DFT results

formula & method & remark & formation energy taking Mo(s), HF(g), NH$_{3}$(g) and H$_{2}$(g) as the reference states [eV] \\
\hline
Mo(HF)(NH)F$_{2}$ adsorbate on the mixed molybdenum/nitrogen termination of beta-Mo$_{2}$N(001) & r2SCAN+rVV10//rev-vdW-DF2 & the same calculation in rev-vdW-DF2 missed its lab check; some starts fell apart, so it may be short-lived & -3.35 \\